Calculated properties

Q: What does PBEsol on HSE06 geometries give for a Lu-on-Hf substitution in ferroelectric orthorhombic hafnium oxide (charge 0, spin 1/2, about C1 symmetry, nucleus: Hf with 7 O at 2.03 to 2.24 Å, 2.24 Å from the atom with the most spin) (remark: a lower, rearranged state exists; the defect's images may have set the spin's place; the electron may be partly the host's own; the isotropic part lacks core polarization)?
A: The isotropic ¹⁷⁷Hf hyperfine coupling a is -6.58 MHz and the axial ¹⁷⁷Hf hyperfine coupling b (A∥ = a + 2b) is 0.48 MHz.